formula; symmetry; method; result
K2Mn3Br8; C2/m, No. 12; r2SCAN+U+rVV10 shifted to the HSE06 gap; "refractive index at long wavelengths 1.79; electronic permittivity 3.20; refractive index at 589 nm 1.83; birefringence at long wavelengths 0.016; birefringence at 589 nm 0.019; Abbe number 31"
La2Ni3PdSn4; P-4m2, No. 115; r2SCAN meta-GGA; "colour CIELAB (L*) 73; colour CIELAB (a*) 2; colour CIELAB (b*) 6; colour CIELAB (C*) 7"
Ce4ThN5; I4/m, No. 87; r2SCAN meta-GGA; volume 16.7 Å³/atom
C8H6EuNO8; P-1, No. 2; r2SCAN+rVV10; "other spins edge below the valence band top 0.16 eV; other spins edge above the conduction band bottom 2.67 eV"
Rb3TaCl7; P4/mbm, No. 127; r2SCAN+rVV10; magnetic moment 0.09 μB/atom
MoCoB3; Cmcm, No. 63; r2SCAN meta-GGA; "reflectance (450 nm) 54 %; reflectance (550 nm) 59 %; reflectance (633 nm) 59 %; reflectance (650 nm) 59 %"
Mo2Cr3Fe; R-3m; r2SCAN meta-GGA; "nearest neighbours (Cr–Cr) 2.35 Å; nearest neighbours (Cr–Fe) 2.43 Å; nearest neighbours (Mo–Fe) 2.77 Å"
Na3Sc2AlO6; C2/m, No. 12; r2SCAN meta-GGA; distance to the next valence band 0.00 eV
Mg3MnAu12; P4/mmm, No. 123; r2SCAN meta-GGA; "mean Bader charge (Mg) 1.65 e; mean Bader charge (Mn) 1.08 e; mean Bader charge (Au) -0.50 e"
CuAg4; I4/mmm, No. 139; r2SCAN meta-GGA; "nearest neighbours (Cu–Ag) 2.69 Å; nearest neighbours (Ag–Ag) 2.86 Å"
RbAlS3; Cc, No. 9; r2SCAN+rVV10; bulk modulus 20 GPa
Fe2O(BO3); P21/c, No. 14; r2SCAN+U; magnetic moment 0.00 μB/atom